DFT results

formula; symmetry; system; functional; remark; result
single-silanol-terminated (101) surface of α-cristobalite SiO2 with a hydroxyl density of 4.9 nm⁻²; -; etch step (*O)3SiCl + HCl(g) + H2O(g) → (*O)2SiCl2 + *OH + H2O(g) (HCl breaking the Si-O back bond, with H2O as the proton's relay), in-plane cell area of 1.63 nm²; r²SCAN+rVV10; "this method missed its lab check on barriers; a better way to the gas may need less; a higher saddle may lie on the way; a lower path may exist; a proton is already shared or passed in the adsorbed state"; overall barrier (largest rise from any state to a later one, desorption included) 2.32 eV
monoclinic hafnium(IV) oxide; -; In(Hf)–Li(i) pair, most favourable atomic arrangement for each defect charge; DD-r²SCAN; not checked against measurements; "relaxation volume (charge +1, Fermi level at the valence band top) 6.1 Å³; relaxation volume (charge +1, Fermi level at the conduction band bottom) 7.3 Å³"
beta-carborundum; -; Mn(Si) defect, 3C polytype, charge +1, spin 1, about Td symmetry, nucleus: C with 3 Si at 1.91 Å and 1 Mn at 1.92 Å, 1.92 Å from the atom with the most spin, mean of 4 alike; r²SCAN on HSE06 geometries; "may be spin-contaminated; in a test radical the isotropic part was over 25% off the all-electron value"; "isotropic ¹³C hyperfine coupling a -20.3 MHz; axial ¹³C hyperfine coupling b (A∥ = a + 2b) -3.03 MHz"
CH3C(C)CH2* → CH3C(C)CH* + H* on Al/Ru-terminated RuAl(110); -; -; r²SCAN+rVV10//rev-vdW-DF2; "the same calculation in rev-vdW-DF2 missed its lab check; the slab's lower magnetic state isn't used"; activation barrier from the adsorbed reactant 0.54 eV
Mo(Be) Σ3 (112)/[1-10] symmetric tilt grain boundary, bcc Mo host with Be at the boundary; -; solute coverage of one atom per 0.73 nm²; PBEsol; the same calculation in r2SCAN missed its lab check; segregation energy from a substitutional site in bulk Mo (negative if bound) (most stable site) -0.12 eV
TaSi2; P6222; free-standing 0.43 nm thick (10-11) film, 11 atomic layers, both faces Si-terminated and cut 0.67 Å above the next Si layer, 300 K, current along [11-2-3]; PBEsol on rescaled r²SCAN geometries; "not checked against measurements; functionals differ widely on its moments"; "ballistic conductance per width 2.41 G₀/nm; ballistic conductance per cross-sectional area 0.437 ×10¹⁵ S/m²; ratio to the bulk's ballistic conductance per area 1.15; ratio to the bulk's conductivity (at the same constant relaxation time) 0.415; share of the ballistic conductance in the majority spin channel 49 %"
ordered In0.125Al0.875N; Cm, monoclinic; Si(i) defect, ordered compound, μi set to the pure elements; HSE06; "a lower state may be missing; not checked against measurements"; "formation energy with Fermi level at valence band top (charge +2) 1.14 eV; formation energy with Fermi level at valence band top (charge 0) 7.75 eV"
reaction Ru(hfac)2(CO)2* → Ru(hfac)2(CO)* + CO* on Ru(0001) precovered with 13.2 Al per nm²; -; 1.59 nm² cell, hfac: hexafluoroacetylacetonate; optB88-vdW//rev-vdW-DF2; "the same calculation in rev-vdW-DF2 missed its lab check on clean surfaces' barriers; the surface itself rearranges; the search may have missed a lower arrangement of the layer; it binds differently on the clean surface"; energy of the transition state less that on the clean surface, both relative to the gas 0.33 eV
monoclinic zirconium(IV) oxide; -; Si(Zr)–Sr(Zr) pair, charge -1, spin 1/2, about C1 symmetry, nucleus: Zr with 7 O at 2.07 to 2.28 Å, 2.17 Å from the atom with the most spin; HSE06; "this charge is never the stable one; the isotropic part is numerically unsure by about 3 MHz; the isotropic part lacks core polarization"; isotropic ⁹¹Zr hyperfine coupling a 6.92 MHz
hafnon (hafnium(IV) silicate); -; N(O)–N(O) pair, charge +1, spin 1/2, about C1 symmetry, nucleus: N with 1 N at 1.37 Å, 1 Si at 1.78 Å and 1 Hf at 2.14 Å, part of the defect and with the most spin; DD-PBE0 on HSE06 geometries; a lower, rearranged state exists; "isotropic ¹⁴N hyperfine coupling a 28.9 MHz; axial ¹⁴N hyperfine coupling b (A∥ = a + 2b) 31.5 MHz; quadrupole coupling eQVzz/h of ¹⁴N -4.27 MHz; net spin on the atom (in its Voronoi cell) 0.613 electrons"
hexagonal La2O3; P-3m1; N on O's site next to Si on La's site, in its lowest form at each charge; r2SCAN; not checked against measurements; "relaxation volume (charge 0) -3.1 Å³; slope of the formation energy with tensile biaxial strain in the (001) plane (charge 0) 228 meV/%; slope of the formation energy with tensile strain under uniaxial stress along [100] (charge 0, minimum over orientations) 39 meV/%; slope of the formation energy with tensile strain under uniaxial stress along [100] (charge 0, maximum over orientations) 46 meV/%"
Nb4N3; I4/mmm, tetragonal; substitutional vanadium on the Nb site, most favorable crystallographically distinct site, rich conditions limited only by the pure elements or spontaneous vacancies, no other intermetallics or compounds included; PBEsol on r²SCAN geometries; not checked against measurements; "solution energy (Nb-rich, V from bulk V) 0.30 eV; solution energy (N-rich, V from bulk V) -1.74 eV"
ring opening of adsorbed cyclo[CCCHCHCCHCHCH] to CHCHCCCHCHCCH* on Rh(100); -; -; RPBE//rev-vdW-DF2; -; activation barrier from the adsorbed reactant 0.95 eV
α-aluminum(III) oxide; -; C(Al)–Cl(O) pair, charge +1, spin 1/2, about C1 symmetry, nucleus: O with 1 C at 1.41 Å and 3 Al at 1.90 to 2.17 Å, 1.41 Å from the atom with the most spin; HSE06; -; net p spin on the atom (in its PAW sphere) 0.035 electrons
cubic Y2O3; Ia-3; Al on Y's site next to a vacancy of O, charge +1, spin 1/2, on the Y site with 6 O at a mean 2.28 Å, about C1 symmetry, nucleus: Y with 5 O at 2.20 to 2.39 Å, 4.04 Å from the atom with the most spin; DD-PBE0 on HSE06 geometries; "hardly checked against measurements for such a metal; the orbital term is left out, and may be large; the isotropic part lacks core polarization"; "isotropic ⁸⁹Y hyperfine coupling a -63.8 MHz; axial ⁸⁹Y hyperfine coupling b (A∥ = a + 2b) -5.42 MHz"
bare (0001) face of beta-Si3N4; -; "surface Si atom (bonded to 3 N, and to N of the adsorbate; 0.2 Å below the adsorbate-free surface's top heavy atom; Si-N 1.63 to 1.78 Å, Si-adsorbate N 1.86 Å) beside intact adsorbed SiH2(NHtBu)2, areal coverage of 0.67 per square nanometer"; r²SCAN ΔSCF on r²SCAN+rVV10 geometries; "its lab check passed, but had no case like this; the surface is metastable, as it has a lower form; partly dissociated, with a bond stretched by over 18%; at best metastable, as a reacted form is lower"; "core-level Si 2p3/2 binding energy (from the vacuum level of the adsorbate-free surface, calibrated to one measured line) 106.71 eV; core-level Si 2p3/2 binding-energy shift (relative to the substrate's own line) -0.09 eV; initial-state part of the Si 2p3/2 shift (relative to the substrate's own line) -0.09 eV; final-state (screening) part of the Si 2p3/2 shift (relative to the substrate's own line) 0.00 eV"
hexagonal boron nitride; -; Mg(B)–N(B) pair, at the measured lattice, charge +1, atom: Mg with 4 N at 1.88 to 2.16 Å, part of the defect; PBEsol ΔSCF on r²SCAN geometries; "such values missed their lab check, which had only other elements; the frozen core may make Mg's shifts 10 to 20% too large"; core-level Mg 2p binding-energy shift (relative to Mg on B's site at charge -1) 2.57 eV
an adlayer of Cp on Ir(100); -; 1.86 nm² cell; optB88-vdW//rev-vdW-DF2; not checked against measurements; "mean formation energy per adsorbate (0.5 per nm², against CH4(g) and H2(g)) 2.99 eV; mean formation energy per adsorbate (1.1 per nm², against CH4(g) and H2(g)) 3.03 eV; mean formation energy per adsorbate (1.6 per nm², against CH4(g) and H2(g)) 3.08 eV; mean formation energy per adsorbate (2.1 per nm², against CH4(g) and H2(g)) 3.12 eV; mean formation energy per adsorbate (2.7 per nm², against CH4(g) and H2(g)) 3.18 eV; mean formation energy per adsorbate (3.2 per nm², against CH4(g) and H2(g)) 3.68 eV"